boron nitride (space group F-43m), Fe replacing B, charge -1, spin 2, about D2d symmetry, nucleus: B with 4 N at 1.56 to 1.57 Å, 3.61 Å from the atom with the most spin, mean of 6 alike / DFT-HSE06 (remark: in a test radical the isotropic part was over 25% off the all-electron value) / isotropic ¹¹B hyperfine coupling a -0.06 MHz / axial ¹¹B hyperfine coupling b (A∥ = a + 2b) 0.54 MHz